Calculated properties

| formula | symmetry | case | theory | remark | result | measured |
|---|---|---|---|---|---|---|
| Fe2Ni3Si3 | Cmcm | - | r2SCAN meta-GGA | - | cell volume per atom 11.2 Å3/atom | - |
| Al₂MoO₅ | Pnnm | - | r2SCAN meta-GGA | - | formation energy -2.77 eV atom⁻¹ | - |
| Ca2La3Ge5 | Cmcm | - | r2SCAN meta-GGA | the magnetic order is undecided | largest local moment 0.05 μ_B; μ_0M_s 0.01 T; magnitude of the spin polarisation P at the Fermi energy 5 % | - |
| PtSi₄Zr₄ | C2/m | (201̄) face | r2SCAN meta-GGA | - | workfunction 3.23 eV | - |
| Fe₂GeMn | P4/mmm | - | r2SCAN meta-GGA | - | calculated bandgap energy 0.00 eV | - |
| Ba₂MgN₃Sm | C2/m | - | r2SCAN+rVV10 | 4f moments left out | net magnetization 0.00 μB per atom | - |
| NO₇TiV | Imm2 | - | r2SCAN+rVV10 | - | cell volume per atom 13.1 Å3/atom | - |
| Cu₂NiO₅W | P1̄ | - | r2SCAN+U | - | cell volume per atom 11.7 Å3/atom | - |
| Ag4Cu5O10 | P-1 | - | r2SCAN meta-GGA | - | formation energy -0.47 eV atom⁻¹ | - |
| FeSb₆Ti₅ | P3̄m1 | (101̄1) face | r2SCAN meta-GGA | - | E_surf 1.17 J m-2 | - |
| CO₃Ti | P2₁ | - | r2SCAN+U+rVV10 | - | calculated bandgap energy 0.00 eV | - |
| MgMn₃Te₆ | P3̄1c | (0001) face | r2SCAN meta-GGA | - | workfunction 4.58 eV | - |
| BPd₆ | C2/c | - | r2SCAN meta-GGA | - | calculated bandgap energy 0.00 eV | - |
| CuNiCoFeO4 | Pbca | - | r2SCAN+U | - | net magnetization 0.00 μB per atom | - |
| Fe9Rh4Pd3 | Pm-3m | - | r2SCAN meta-GGA | - | formation energy -0.12 eV atom⁻¹ | - |
| Co₃NiS₄ | P3̄m1 | - | r2SCAN+rVV10 | - | cell volume per atom 14.0 Å3/atom | - |
| CuF₈Mn₃ | P1 | (11̄1) face | r2SCAN+U | may be polar | E_surf 0.57 J m-2 | - |
| CuF₂LiNaO | P2₁/m | - | r2SCAN meta-GGA | - | largest local moment 0.60 μ_B; μ_0M_s 0.00 T; energy change from FM to the most stable non-FM ordering -118 meV per magnetic atom | - |
| Fe₃GeNb₄ | Im3̄m | double counting: fixed, bands: r2scan, kelvin: 600 | r2SCAN+DMFT at 600 K with a fixed double counting | - | magnetic-ion contribution to the states at the poorer edge of the DMFT gap (0 if there is no gap or a wide band sets it) 0.00 % | - |
| Ag₁₁Au₅Te₈ | C2 | - | r2SCAN+rVV10 | - | net magnetization 0.00 μB per atom | - |
| columbite IrO₂ | - | - | r2SCAN+rVV10 | - | formation energy -0.90 eV atom⁻¹ | IrO2 (P42/mnm): formation enthalpy -242.7 kJ/mol, or -0.8385 eV/atom (298.15 K) |
| V3Se4 | P63/m | - | r2SCAN meta-GGA | - | shear modulus μ 37 GPa; tensile modulus 88 GPa | - |
| Ca₂CuMo | Pmma | - | r2SCAN meta-GGA | - | theoretical density 3.64 g/cm³; cohesive energy per atom 3.42 eV atom⁻¹ | - |
| HfN₅PZn₃ | Pmmn | - | r2SCAN+rVV10 | - | calculated bandgap energy 0.00 eV | - |